Relaxed structures from a DFT study of Al on Si's site next to a vacancy of N in Si3N4 (P63/m)

They can include metastable forms and reference structures, such as a clean host or a free molecule. Learned potentials proposed many of the starting structures, and made any amorphous part.

A periodic cell (AlN95Si71, charge -1, net moment 1 μB), relaxed in HSE06:
167
Lattice="0 -13.173 0 11.4082 -6.5865 0 -3.8027 6.5865 11.6245" pbc="T T T"
N 8.623 -15.339 0.716
Si 5.332 -14.72 0.721
Si 10.029 -14.318 0.719
N 5.205 -12.981 0.724
N 1.38 -11.194 0.726
N 9.002 -11.185 0.721
Si -0.2 -10.498 0.725
Si 7.406 -10.501 0.724
N -0.002 -8.778 0.725
N 4.834 -8.765 0.734
N 7.633 -8.785 0.727
Si 1.593 -8.108 0.73
Si 9.236 -8.112 0.724
Si 6.245 -7.749 0.732
N 1.406 -6.385 0.727
N 9.028 -6.382 0.724
N 5.19 -4.667 0.728
Si 3.617 -3.937 0.726
N 3.791 -2.263 0.723
Al 2.213 -1.281 0.725
N 10.396 -17.582 2.18
Si 7.804 -15.843 2.161
N 6.217 -15.151 2.169
N 2.311 -13.369 2.244
N 10.005 -13.362 2.168
Si 5.175 -12.026 2.17
Si 2.2 -11.677 2.191
Si 9.844 -11.628 2.173
N 3.8 -10.981 2.183
N 6.591 -11.004 2.173
Si 4.017 -9.27 2.183
N 2.435 -8.55 2.182
N 10.084 -8.54 2.177
N 6.218 -6.802 2.187
Si 1.387 -5.435 2.181
Si 8.996 -5.432 2.177
Si 6.024 -5.078 2.181
N 0.029 -4.371 2.184
N 2.795 -4.433 2.179
N 7.612 -4.392 2.173
Si 0.312 -2.634 2.204
N 8.619 -15.341 3.607
Si 5.382 -14.696 3.619
Si 10.023 -14.319 3.615
N 5.215 -12.968 3.629
N 1.382 -11.162 3.65
N 8.992 -11.194 3.624
Si -0.208 -10.491 3.635
Si 7.402 -10.502 3.624
N -0.007 -8.774 3.626
N 4.83 -8.764 3.635
N 7.624 -8.786 3.629
Si 1.59 -8.109 3.633
Si 9.225 -8.111 3.628
Si 6.24 -7.749 3.636
N 1.405 -6.384 3.636
N 9.024 -6.384 3.631
N 5.176 -4.621 3.628
Si 3.588 -3.903 3.629
N 3.794 -2.19 3.645
N 1.03 -2.187 3.734
Si 2.404 -1.139 3.654
Si 5.184 -12.018 5.078
Si 2.211 -11.646 5.093
N 3.807 -10.973 5.09
N 6.591 -10.998 5.078
Si 4.015 -9.26 5.085
N 2.431 -8.552 5.087
N -1.418 -6.79 5.067
N 6.2 -6.794 5.086
Si 1.382 -5.434 5.088
Si 8.988 -5.433 5.082
Si -1.592 -5.066 5.081
Si 6.012 -5.068 5.079
N -0.002 -4.401 5.108
N 2.787 -4.419 5.086
N 7.604 -4.393 5.069
Si 0.207 -2.685 5.134
Si 7.81 -2.674 5.054
N -1.378 -1.977 5.1
N 6.223 -1.974 5.072
N 2.397 -0.194 5.12
N -1.019 2.176 5.086
N 8.622 -15.352 6.493
N 5.216 -12.967 6.533
N 1.376 -11.196 6.549
N 8.978 -11.196 6.53
Si -0.211 -10.497 6.541
Si 7.394 -10.497 6.533
N -0.003 -8.781 6.526
N 4.82 -8.76 6.54
N 7.602 -8.78 6.542
Si 1.59 -8.107 6.54
Si 9.195 -8.107 6.544
Si -1.387 -7.74 6.517
Si 6.222 -7.741 6.54
N 1.414 -6.382 6.542
N 9.015 -6.382 6.536
N 5.175 -4.618 6.533
Si 3.589 -3.912 6.538
N 3.797 -2.196 6.543
Si 5.388 -1.521 6.527
N 1.017 -2.176 6.579
Si 2.418 -1.152 6.554
Si 7.811 -2.684 7.939
Si 5.185 -12.019 7.988
N 3.804 -10.978 7.993
N 6.584 -10.992 7.986
Si 4.011 -9.26 7.992
N 2.426 -8.559 7.991
N -1.408 -6.782 7.953
N 6.188 -6.791 7.99
Si 1.38 -5.433 7.996
Si -1.593 -5.062 7.985
Si 6.013 -5.066 7.985
N 0.002 -4.389 7.999
N 2.789 -4.415 7.995
N 7.603 -4.401 7.965
Si 0.21 -2.674 8.019
N -1.376 -1.967 8
N 6.226 -1.977 7.972
N 2.4 -0.205 8.009
Si -2.42 1.153 7.99
Si 2.211 1.521 8
N -1.014 2.168 7.992
N -2.773 4.398 9.339
Si 7.397 -10.49 9.439
N -0.007 -8.777 9.424
N 4.816 -8.754 9.444
N 7.598 -8.773 9.447
Si 1.582 -8.11 9.447
Si -1.398 -7.726 9.419
Si 6.219 -7.732 9.446
N 1.412 -6.383 9.445
N -2.423 -4.578 9.427
N 5.189 -4.609 9.442
Si 3.598 -3.916 9.448
Si 5.421 -1.524 9.444
N -2.399 0.203 9.442
N 5.223 0.203 9.44
Si -0.213 2.683 9.448
N 1.027 -2.177 9.463
N 3.821 -2.2 9.451
Si -2.214 -1.522 9.451
Si 2.437 -1.162 9.454
N 1.376 1.969 9.452
N -1.492 -6.783 10.829
Si 5.193 -12.019 10.895
N 3.81 -10.978 10.893
N 6.593 -10.994 10.894
Si 4.002 -9.256 10.895
N 2.416 -8.564 10.897
N 6.201 -6.775 10.894
Si 1.372 -5.44 10.903
Si -1.603 -5.091 10.886
Si 6.041 -5.041 10.894
N -0.004 -4.395 10.9
N 2.788 -4.419 10.9
N 7.634 -4.371 10.89
Si 0.213 -2.684 10.911
N -1.369 -1.964 10.902
N 6.28 -1.954 10.895
N 2.416 -0.215 10.902
Si -2.416 1.152 10.897
Si 2.222 1.509 10.898
N -1.008 2.154 10.897
Si -3.492 3.952 10.869
